Sn7Ge6Si3 [P3m1, no. 156], arsenic dopant on a tin site (site 5 of 7), 1 of 21 replaced by HSE06 hybrid DFT → density of states within about 0.4 eV of the Fermi energy 0.151 states/eV per atom
VRuCoGa [P4mm, no. 99] by DFT (PBEsol) → density of states within about 0.4 eV of the Fermi energy 0.885 states/eV per atom, spin polarization near EF 24.02 %, max. atomic spin moment ms 0.631 Bohr magnetons
In2GaAl2As5 [Imm2, no. 44], neutral aluminum antisite on the arsenic site (site 1 of 5), 30-atom supercell by r2SCAN meta-GGA → average displacement of first-nearest-neighbor atoms away from the defect site 0.072 Å, max. displacement of host atoms 0.122 Å
Sr3NbTi2O9 [P-3m1, no. 164], neutral titanium antisite on the strontium site (site 2 of 2), supercell size: 30 atoms, reference: pure elements by r2SCAN meta-GGA → E_form 4.17 eV